{"formula": "monoclinic rhodium tribromide (RhBr3)", "sg": "No. 12", "case": "free-standing 2D crystal, 4 layers", "xc": "r2SCAN", "VBM depth below vacuum [eV]": 6.30}
{"formula": "Co3Ni5", "sg": "P2/m", "case": "neutral C interstitial, 32-atom cell, Ni-rich", "xc": "HSE06", "remark": "doubtful: it includes the strain energy of another functional's geometry", "defect formation energy [eV]": 1.28}
{"formula": "monoclinic barium strontium tin oxide BaSr3Sn2O8", "sg": "No. 8", "xc": "rigid-ion Morse (force field)", "remark": "doubtful", "G_Hill [GPa]": 54.14, "Young's modulus (Voigt–Reuss–Hill average) [GPa]": 139.1, "highest phonon frequency at q = 0 for the cell used in the calculation [cm^-1]": 853.3, "E_mix (ref. Sr2SnO4 and Ba2SnO4, both Cmce) [meV/atom]": 6.590, "polycrystalline Poisson's ratio ν (Hill average)": 0.284, "longitudinal sound velocity vl (polycrystalline) [km s⁻¹]": 5.514}
{"formula": "rhombohedral beryllium zinc sulfide BeZn4S5(11-20) slab", "sg": "No. 160", "case": "5.6 Å film", "xc": "r2SCAN+D3(BJ)-ATM", "calculated minimum direct energy gap [eV]": 3.131}